{"formula": "Hg3Zn2Te5 (100)", "sg": "Imm2", "case": "4.5 Å thin film", "xc": "DFT-PBEsol", "theoretical Eg [eV]": 1.63}
{"formula": "Al2BP2As (100)", "sg": "I-4m2", "case": "3.6 Å thin film", "xc": "DFT-HSE06", "theoretical Eg [eV]": 2.46}